First-principles data

manganese(II) arsenate in I-4 was studied in r2SCAN+U, where its modulus of rigidity (G) equals 39 GPa and its Young's modulus equals 104 GPa.
CdAlSbTe in Pmm2 was studied in r2SCAN, where its modulus of rigidity (G) equals 21 GPa and its Young's modulus equals 54 GPa.
AgBi3S5 in C2/m was studied in r2SCAN+rVV10, where its modulus of rigidity (G) equals 20 GPa and its Young's modulus equals 53 GPa.
NbSn in P2₁3 was studied in r2SCAN, where its modulus of rigidity (G) equals 46 GPa and its Young's modulus equals 125 GPa.
Ca2HfO4 in Pbam was studied in r2SCAN, where its modulus of rigidity (G) equals 76 GPa and its Young's modulus equals 192 GPa.
Within r2SCAN+rVV10, CoTaTe₅ in Cmcm is found to have a modulus of rigidity (G) of 22 GPa and a Young's modulus of 57 GPa.
MnCoAl₂ in P4/mmm was studied in r2SCAN, where its modulus of rigidity (G) equals 101 GPa and its Young's modulus equals 235 GPa.
Within r2SCAN+U, PaV3O6 in R3 is found to have a modulus of rigidity (G) of 68 GPa and a Young's modulus of 179 GPa.
Within r2SCAN, Ba₅In₄Te₄S₇ in Imm2 is found to have a modulus of rigidity (G) of 16 GPa and a Young's modulus of 42 GPa.
Li₃LaBi₂ in P-3m1 was studied in r2SCAN+rVV10, where its modulus of rigidity (G) equals 30 GPa and its Young's modulus equals 72 GPa.
Within r2SCAN+rVV10, Ag₂GaBS₄ in I-4 is found to have a modulus of rigidity (G) of 17 GPa and a Young's modulus of 48 GPa.
TlSe-type thallium indium disulfide was studied in r2SCAN, where its modulus of rigidity (G) equals 13 GPa and its Young's modulus equals 34 GPa.
zinc chromate in Cmcm was studied in r2SCAN+rVV10, where its modulus of rigidity (G) equals 45 GPa and its Young's modulus equals 115 GPa.
SnTaS₂ in P6₃/mmc was studied in r2SCAN+rVV10, where its modulus of rigidity (G) equals 33 GPa and its Young's modulus equals 89 GPa.
Within r2SCAN, Co₅Pt in C2/m is found to have a modulus of rigidity (G) of 96 GPa and a Young's modulus of 249 GPa.
Within r2SCAN, CaMo₅O₈ in P2₁/c is found to have a modulus of rigidity (G) of 87 GPa and a Young's modulus of 225 GPa.